Simulation summary

We ran GGA-PBEsol on tetragonal SrSnO3 (I4/mcm) (+2.25% uniaxial strain along [001]) (remark: doubtful) and found that its directional harmonic mean hole mass ⟨1/m_h*⟩⁻¹ is 1.603 m_0. We ran GGA-PBEsol on Hf3N4 (Fd-3m) (remark: without LO-TO splitting) and found that its highest-frequency Γ mode without LO–TO splitting is 805 1/cm. We ran PET-MAD-S 1.6 (machine-learned potential) on SnSi5Ge6 (C2) and found that its bulk modulus B_0 is 73 GPa. When Lu4Co7Ge6 (Im-3m) is calculated with GGA-PBE, the cell volume per atom is 15.1 Å^3/atom. We ran SevenNet-l3i5 (machine-learned potential) on LiAgGa2 (Fm-3m) and found that its formation energy is -0.17 eV per atom. We ran GGA-PBEsol on La2Ti2O7 (lanthanum dititanate) (Cmc21) (ε_biax = -0.5% in the (010) plane) and found that its maximum distance from La to its first-shell neighbors is 3.027 Å and its lattice strain Δd/d_0 of the (010) planes is 0.408 %. We ran GGA-PBE on B2NP (P-4m2) (Pm ordering, 67% unlike pairs) and found that its calculated band gap is 0.50 eV. We ran GGA-PBEsol on CaAl2HfO6 (Imm2) (at 3 GPa) and found that its cell volume per atom is 9.8 Å^3/atom. We ran DFT-LDA on a two-dimensional (2D) nanosheet of Nb2CS2 and found that its near-Fermi-level density of states (DOS, window half-width ≈ 0.2 eV) is 0.268 states/eV per atom. When Zn3S2Te (P3m1) (+2% biaxial strain in the (0001) plane) is calculated with HSEsol, the calculated band gap is 1.34 eV. We ran optB88-vdW on WHfSTe3 (P3m1) (in the WMoSTe3 lattice) and found that its near-Fermi-level density of states (DOS, window half-width ≈ 0.2 eV) is 0.415 states/eV per atom. When TaSiCSn (Pmm2) is calculated with PET-OMat-S (machine-learned potential), the formation energy is 0.54 eV per atom.